First-principles data

Compound  Symmetry  Case  Theory  Remark  Result
NaTbP2S6  P-1  -  DFT-r2SCAN  -  shear modulus 17 GPa; Young's modulus (Y) 42 GPa
hafnium zirconium oxide HfZr$_{2}$O  Pnna, orthorhombic  -  RPBE  -  RPBE adsorption energy of H -1.087 eV
Ru-Pt compound Ru$_{2}$Pt$_{3}$  R-3m, rhombohedral  (0001) face  DFT-r2SCAN  -  surface energy γ 1.32 J m-2
L10 ZnPd  -  -  DFT-r2SCAN  -  shear modulus 61 GPa; Young's modulus (Y) 162 GPa
Ag-Zn-Ga compound Ag$_{8}$Zn$_{2}$Ga  C2/m, monoclinic  (112) face  RPBE  on (112), nearest to Zn  RPBE energy barrier for dissociative chemisorption of O$_{2}$(g) 0.06 eV
magnesium mercury sulfide Mg$_{2}$HgS$_{3}$  Fdd2, orthorhombic  -  DFT-HSE06  -  calculated VBM–CBM gap 2.79 eV
Ca2RuSi2  C2/m  -  DFT-r2SCAN  -  cell volume per atom 20.8 Å3/atom
Ca-La-Hf-Ir compound CaLa$_{8}$Hf$_{15}$Ir$_{16}$  P-4m2, tetragonal  -  DFT-r2SCAN  -  calculated density 12.70 g cm⁻³; decomposition energy (negative if stable) 25 meV/atom; cohesive energy 6.94 eV per atom; Fermi-level density of states 0.81 per eV per atom
Cu-Sn compound Cu$_{3}$Sn  Cmcm, orthorhombic  (010) face  RPBE  -  RPBE adsorption energy of S -0.834 eV
Ga2SbAs  I-42d  (102) surface  DFT-r2SCAN  on (102), C next to Ga, H to As  dissociative chemisorption energy of CH$_{4}$ with fragments on neighbouring sites at the r²SCAN level 0.79 eV
orthorhombic MoCs$_{2}$O$_{4}$  -  (210) face  r2SCAN+rVV10  -  surface energy γ 0.35 J m-2
EuMoO4  I41/a  (213) surface  r2SCAN+U+rVV10  -  surface energy γ 0.95 J m-2